Simulation summary

We ran r²SCAN on the Cu-S pair (Cu on Mo's site and S on Mo's site) in Mo [Im-3m] (108-site supercell, 4.59 Å apart, on lattice sites 4.46 Å apart, sharing 2 host neighbours) and found that its shortest S-Mo interatomic distance is 2.60 Å and its S off-site displacement is 0.15 Å.